Formula	Symmetry	Functional	C$_{33}$ [GPa]	C$_{44}$ [GPa]	Hill-averaged Poisson ratio	Aggregate compressional wave velocity V$_{P}$ [km s⁻¹]	Isotropic aggregate V$_{S}$ [km s⁻¹]	Debye temperature derived from elastic moduli [K]
Ni$_{2}$Sn$_{3}$	P6$_{3}$/mmc	DFT (PBEsol)	181.5	62.37	0.300	4.530	2.421	304.8